DFT results

Task: estimate the r2SCAN result for tetragonal KMo4O6 (P4/mbm, tetragonal).
Answer: heat of formation -1.94 eV per atom